According to HSE06 on r2SCAN geometries, an O atom (bonded to 1 In, 1 Ga and 1 Zn; 3.80 Å from the defect) at an O vacancy holding one H (charge +1; as H on metal; the missing O was bonded to 2 In and 2 Zn; nearest metals Zn at 1.9 Å, In at 2.0 Å, In at 2.4 Å, Zn at 2.5 Å and Zn at 3.8 Å) in glassy InGaZnO4 (remark: such values missed their lab check; a learned potential made the glass) has a ¹⁷O quadrupole coupling C_Q (eQV_zz/h) of 5.17 MHz.

According to LAK on r2SCAN geometries, an O atom (bonded to 3 Ga at 1.86 to 1.92 Å) in amorphous In-Ga-Zn oxide (In:Ga:Zn = 2:3:1) (defect-free, quenched sample 1) (remark: such values missed their lab check; a learned potential made the glass) has a ¹⁷O quadrupole coupling C_Q (eQV_zz/h) of 6.36 MHz.

At the HSE06 on r2SCAN geometries level, an O atom (bonded to 4 Zn; 3.56 Å from the defect) at an O vacancy (charge +2; the missing O was bonded to 1 Ga and 3 Zn; nearest metals Zn at 2.1 Å, Ga at 2.3 Å, Zn at 2.5 Å, Zn at 2.6 Å and Zn at 3.1 Å) in a-In–Ga–Zn–O with cation ratio In:Ga:Zn = 1:3:6 (remark: such values missed their lab check; a learned potential made the glass; includes a lasting rearrangement of the glass) shows a ¹⁷O quadrupole coupling C_Q (eQV_zz/h) of 2.33 MHz.

According to HSE06 on r2SCAN geometries, an O atom (bonded to 3 Ga; 3.39 Å from the defect) at an O vacancy holding one H (charge -1; as H on metal; the missing O was bonded to 4 Ga; nearest metals Ga at 1.2 Å, Ga at 1.5 Å, Ga at 3.2 Å, Ga at 3.4 Å and Ga at 3.4 Å) in glassy Ga2O3 (remark: such values missed their lab check; a learned potential made the glass; metals trap two of the electrons, and in HSE06 such forms are almost never as stable as charge +1) has a ¹⁷O quadrupole coupling C_Q (eQV_zz/h) of 5.01 MHz.

According to LAK on r2SCAN geometries, an O atom (bonded to 3 In and 1 Ga; 3.97 Å from the defect) at interstitial H (charge -1; as a hydroxyl; nearest metals Ga at 2.4 Å, Ga at 2.7 Å, In at 2.7 Å, Ga at 2.8 Å and Ga at 3.1 Å) in amorphous In-Ga-Zn oxide (In:Ga:Zn = 2:1:1) (remark: such values missed their lab check; a learned potential made the glass; the structure isn't a minimum in HSE06; it may ionize in a larger cell; metals trap two of the electrons, and in HSE06 such forms are almost never as stable as charge +1) has a ¹⁷O quadrupole coupling C_Q (eQV_zz/h) of 0.55 MHz.

At the LAK on r2SCAN geometries level, an O atom (bonded to 2 In and 1 Ga; 2.73 Å from the defect) at interstitial H (charge -1; as H on metal; nearest metals Zn at 1.7 Å, Zn at 1.7 Å, In at 3.0 Å, In at 3.2 Å and Ga at 3.3 Å) in a-In–Ga–Zn–O with cation ratio In:Ga:Zn = 3:1:2 (remark: such values missed their lab check; a learned potential made the glass; the structure isn't a minimum in HSE06; usually not the lowest form at this charge; includes a lasting rearrangement of the glass) shows a ¹⁷O quadrupole coupling C_Q (eQV_zz/h) of 5.05 MHz.

At the LAK on r2SCAN geometries level, an O atom (neighbours Ga at 1.81 Å (which has 4 O), In at 2.06 Å (6 O), In at 2.30 Å (6 O); 2.9 Å from the defect) at an O vacancy (charge 0; the missing O was bonded to 1 In and 2 Ga; nearest metals Ga at 1.6 Å, In at 2.2 Å, Ga at 3.1 Å, Ga at 3.7 Å and In at 3.8 Å) in amorphous In-Ga oxide (In:Ga = 1:1) (remark: such values missed their lab check; a learned potential made the glass) shows a ¹⁷O quadrupole coupling C_Q (eQV_zz/h) of 5.30 MHz and an EFG asymmetry parameter η of 0.63.

According to r2SCAN, an O atom (bonded to 2 In, 1 Ga and 1 Zn; to 1 In, 1 Ga and 2 Zn without the defect; 3.31 Å from the defect) at interstitial H (charge -1; as a hydroxyl; nearest metals Zn at 2.5 Å, In at 2.6 Å, In at 2.6 Å, Zn at 2.9 Å and Ga at 3.0 Å) in a-In–Ga–Zn–O with cation ratio In:Ga:Zn = 2:2:1 (remark: such values missed their lab check; a learned potential made the glass; metals trap two of the electrons, and in HSE06 such forms are almost never as stable as charge +1; includes a lasting rearrangement of the glass) has a ¹⁷O quadrupole coupling C_Q (eQV_zz/h) of -3.07 MHz and an EFG asymmetry parameter η of 0.89.

According to LAK on r2SCAN geometries, an O atom (bonded to 4 Zn; 3.41 Å from the defect) at an O vacancy (charge 0; the missing O was bonded to 4 Zn; nearest metals Zn at 1.5 Å, Zn at 1.8 Å, Zn at 1.9 Å, Zn at 2.8 Å and Zn at 3.3 Å) in a-In–Ga–Zn–O with cation ratio In:Ga:Zn = 1:1:4 (remark: such values missed their lab check; a learned potential made the glass) has a ¹⁷O quadrupole coupling C_Q (eQV_zz/h) of -2.65 MHz.

According to LAK on r2SCAN geometries, an O atom (neighbours Ga at 1.80 Å (which has 4 O), Zn at 2.04 Å (5 O), In at 2.07 Å (6 O); 2.8 Å from the defect) at interstitial H (charge -1; as H on metal; nearest metals Zn at 1.7 Å, In at 1.8 Å, In at 2.4 Å, In at 3.1 Å and Zn at 3.6 Å) in a-In–Ga–Zn–O with cation ratio In:Ga:Zn = 2:1:2 (remark: such values missed their lab check; a learned potential made the glass; usually not the lowest form at this charge) has a ¹⁷O quadrupole coupling C_Q (eQV_zz/h) of -3.88 MHz and an EFG asymmetry parameter η of 0.62.

At the LAK on r2SCAN geometries level, an O atom (bonded to 3 In and 1 Zn; 3.95 Å from the defect) at an O vacancy (charge 0; the missing O was bonded to 4 In; nearest metals In at 2.2 Å, In at 2.2 Å, In at 2.4 Å, In at 2.4 Å and In at 3.1 Å) in a-In–Ga–Zn–O with cation ratio In:Ga:Zn = 4:2:3 (remark: such values missed their lab check; a learned potential made the glass) shows a ¹⁷O quadrupole coupling C_Q (eQV_zz/h) of 2.92 MHz.